Calculated properties

Calculations on the reaction Ru(EtCp)2 → C14H17Ru* + H* (by C-H scission; Ru(EtCp)2 = bis(ethylcyclopentadienyl)ruthenium) at a full inhibitor layer of methanethiol (bound by MeSH → CH3S* + ½ H2; 6.1 per nm²) on clean Cu(111) (1.48 nm² slab cell, gas phase at 10 Pa) with transition-state theory on rev-vdW-DF2//r²SCAN+rVV10 (remark: not checked against measurements; a surface atom is drawn up, over an unknown barrier; an unconfirmed saddle; with estimated vibrations) yield a log10 k_r (reverse reaction, k_r in s⁻¹) at 250 °C of 6.3. Calculations on the reaction Ru(EtCp)2 → C14H17Ru* + H* (by C-H scission, on the surface's metal atoms; Ru(EtCp)2 = bis(ethylcyclopentadienyl)ruthenium) at a full inhibitor layer of trimethoxy(propyl)silane (bound by Si(nPr)(OMe)3 → SiC5H13O2* + CH3O*; 1.7 per nm²) on TiN (100), bare (1.78 nm² slab cell, gas phase at 10 Pa) with transition-state theory on rev-vdW-DF2//r²SCAN+rVV10 (remark: not checked against measurements; from a constrained structure, not a true saddle; other bonds change too; with estimated vibrations) yield a log10 k_r (reverse reaction, k_r in s⁻¹) at 250 °C of 12.9 and a lg of the reactive collision probability at the surface at 250 °C of -21.0. With transition-state theory on rev-vdW-DF2//r²SCAN+rVV10, we obtain for the reaction C3H7ClSi* → C3H7* + ClSi* at a full inhibitor layer of trichloro(propyl)silane (bound by Si(nPr)Cl3 → SiC3H7Cl* + 2 Cl*; 1.3 per nm²) on clean Ru(0001) (1.57 nm² of surface per supercell) (remark: r2SCAN+rVV10 missed its lab check on layers' densities and losses; a higher saddle may lie on the way; an unconfirmed saddle; the products may lie far above their lowest places; with estimated vibrations) a log10 k_r (reverse reaction, k_r in s⁻¹) at 250 °C of 8.7. With transition-state theory on r²SCAN+rVV10, we obtain for the reaction InCp → In* + C5H5* (InCp = (cyclopentadienyl)indium) on clean Mo(110) (1.12 nm² slab cell, gas phase at 10 Pa) (remark: this method missed its lab check on sticking probabilities; a higher saddle may lie on the way) a log10 k_r (reverse reaction, k_r in s⁻¹) at 250 °C of 0.0 and a lg of the reactive collision probability at the surface at 250 °C of 0.0. Calculations on the reaction Ru(EtCp)2 → C14H17Ru* + H* (by C-H scission; Ru(EtCp)2 = bis(ethylcyclopentadienyl)ruthenium) at a full inhibitor layer of (dimethylamino)trimethylsilane (bound by SiMe3(NMe2) → SiC5H14N* + ½ H2; 2.0 per nm²), less one molecule per cell, on clean W(110) (1.48 nm² slab cell, gas phase at 10 Pa) with transition-state theory on rev-vdW-DF2//r²SCAN+rVV10 (remark: not checked against measurements; other bonds change too; with estimated vibrations) yield a log10 k_r (reverse reaction, k_r in s⁻¹) at 250 °C of 4.0 and a lg of the reactive collision probability at the surface at 250 °C of 0.0. Calculations on the reaction [C2H5O]* + MoOCl4 → Cl* + [C2H5O]MoOCl3 at a full inhibitor layer of ethanol (bound by EtOH + OH* → C2H5O* + H2O; 5.4 per nm²), less one molecule per cell, on amorphous Al2O3 with 7.2 OH per nm² (1.11 nm² cell, gas at 10 Pa) with transition-state theory on r²SCAN+rVV10 (remark: not checked against measurements; an unconfirmed saddle; in the adsorbed product the ligand only bridges to the surface; one patch of a glass that a learned potential made; the slab has a lower form; with estimated vibrations) yield a log10 k_r (reverse reaction, k_r in s⁻¹) at 400 °C of 10.9. With transition-state theory on optB88-vdW//r²SCAN+rVV10, we obtain for the reaction NH2* + aniline → NHPh* + NH3 on amorphous Si3N4 with 4.3 NH2 and 4.3 NH per nm² (1.16 nm² cell, gas at 10 Pa) (remark: r2SCAN+rVV10 missed its lab check on sticking probabilities; its edge-sharing tetrahedra may be unusually reactive; one patch of a glass that a learned potential made; the slab has a lower form; with estimated vibrations) a log10 k_r (reverse reaction, k_r in s⁻¹) at 250 °C of -3.4 and a lg of the reactive collision probability at the surface at 250 °C of -13.8. With transition-state theory on r²SCAN+rVV10, we obtain for the reaction O-H* + BuCHCH2 → O-(BuCHCH2·H)* (BuCHCH2 = 1-hexene) on a-HfO2 (6.7 OH/nm²) (1.19 nm² slab cell, gas phase at 10 Pa) (remark: this method missed its lab check on sticking probabilities; includes a surface proton's move; one patch of a glass that a learned potential made) a log10 k_r (reverse reaction, k_r in s⁻¹) at 250 °C of -0.7. Calculations on the reaction N-H* + MoOF4 → N-MoOF3* + HF on AlN(0001) with 3/4 ML NH2 and 1/4 ML NH3 on the top-layer Al atoms (1.00 nm² slab cell, gas phase at 10 Pa) with transition-state theory on rev-vdW-DF2//r²SCAN+rVV10 (remark: this method missed its lab check on sticking probabilities; an unconfirmed saddle; other bonds change too; the polar slab has an unscreened field; the saddle may be that of another motion; with estimated vibrations) yield a log10 k_r (reverse reaction, k_r in s⁻¹) at 250 °C of 3.8 and a lg of the reactive collision probability at the surface at 250 °C of -3.0. Calculations on the reaction O-H* + HfI4 → O-HfI3* + HI on a-SiO2 (4.1 OH/nm²) (1.45 nm² slab cell, gas phase at 10 Pa) with transition-state theory on rev-vdW-DF2//r²SCAN+rVV10 (remark: this method missed its lab check on sticking probabilities; one patch of a glass that a learned potential made; the slab has a lower form) yield a log10 k_r (reverse reaction, k_r in s⁻¹) at 250 °C of 11.4 and a lg of the reactive collision probability at the surface at 250 °C of 0.0.